DFT results

Formula; Space group; System; Functional; Remark; Result
monoclinic ZrO2; -; substitutional Se impurity at the O site, charge +3, spin 1/2, on the O site with 3 Zr at a mean 2.09 Å, about C1 symmetry, nucleus: O with 4 Zr at 2.12 to 2.31 Å, 2.94 Å from the atom with the most spin; hybrid DFT (HSE06); this charge is never the stable one; "¹⁷O Fermi contact term -6.59 MHz; axial component of the ¹⁷O hyperfine tensor, (A∥ − A_iso)/2 -3.90 MHz; nuclear quadrupole coupling constant of ¹⁷O -0.69 MHz; nuclear quadrupole coupling asymmetry η 0.81; N↑ − N↓ in the atom's Voronoi cell 0.026 electrons; s-orbital spin population in the atom's PAW sphere 0.001 electrons"
monoclinic HfO2; -; Sn–In defect pair (Sn(Hf)–In(Hf)), charge 0, spin 1/2, about C1 symmetry, nucleus: O with 3 Hf at 2.04 to 2.19 Å, 2.68 Å from the atom with the most spin; DD-PBE0 on HSE06 geometries; a lower, rearranged state exists; "¹⁷O Fermi contact term -11.6 MHz; axial component of the ¹⁷O hyperfine tensor, (A∥ − A_iso)/2 -11.3 MHz; N↑ − N↓ in the atom's Voronoi cell 0.065 electrons"
HfSiO4; I41/amd; B on Si's site next to F on O's site, charge -1, spin 1/2, about Cs symmetry, nucleus: O with 1 B at 1.46 Å and 2 Hf at 2.09 to 2.21 Å, 1.46 Å from the atom with the most spin, mean of 2 alike; PBEsol on HSE06 geometries; this charge is never the stable one; "¹⁷O Fermi contact term -23.8 MHz; axial component of the ¹⁷O hyperfine tensor, (A∥ − A_iso)/2 -4.58 MHz; nuclear quadrupole coupling constant of ¹⁷O -3.63 MHz; N↑ − N↓ in the atom's Voronoi cell 0.040 electrons"
beta-Ga2O3; -; Fe–Ca defect pair (Fe(Ga)–Ca(Ga)), charge -1, spin 5/2, on the Ga site with 6 O at a mean 2.00 Å and the Ga site with 6 O at a mean 2.00 Å, about C1 symmetry, nucleus: O with 2 Ga at 1.82 to 1.92 Å and 1 Fe at 1.98 Å, 1.98 Å from the atom with the most spin; DD-PBE0 on HSE06 geometries; -; "¹⁷O Fermi contact term -13.4 MHz; axial component of the ¹⁷O hyperfine tensor, (A∥ − A_iso)/2 -2.60 MHz; N↑ − N↓ in the atom's Voronoi cell 0.117 electrons"